Simulation summary

Ag₂SiSTe₂ [#36] / r²SCAN / CBM effective mass: 0.17 m0
RbK₂TeH [#123] / r²SCAN / CBM effective mass: 0.46 m0
KLiCdSe₂ [#156] / TM (remark: doubtful: the cell isn't fully relaxed) / CBM effective mass: 0.17 m0
ZnHgWO₄ [#9] / r²SCAN / CBM effective mass: 0.71 m0
Ga₃AlN₃P [#160] / PBEsol (remark: doubtful: the gap is so narrow that the bands may be inverted) / CBM effective mass: 0.23 m0
SrMgZn₂H₄F₄ [#65] / r²SCAN / CBM effective mass: 0.42 m0
Ba2Ac2O4IBr [Amm2] / BEEF-vdW / CBM effective mass: 0.39 m0
AsSeI [P3m1] / r2SCAN+D3(BJ) (remark: doubtful) / CBM effective mass: 0.29 m0
Be₂Si₂AsP₃ [#5] / r2SCAN+D3(BJ) / CBM effective mass: 0.35 m0
In2Al5As6P [R3m] / PBEsol (remark: doubtful) / CBM effective mass: 0.08 m0
Ca₄Ta₂O₉ [#176] / PBEsol / CBM effective mass: 1.27 m0
YSc₂Al₃N₆ [#164] / r²SCAN / CBM effective mass: 0.37 m0
Zn4STe3 [I-42m] / PBEsol+D3 / CBM effective mass: 0.11 m0
LiCu₂VSe₄ [#111] / HISS+SOC / CBM effective mass: 2.32 m0
RbKNb2O6 [I4mm] / TM (remark: doubtful) / CBM effective mass: 0.42 m0
Mg3ScGaO6 [R3m] / PBEsol / CBM effective mass: 0.47 m0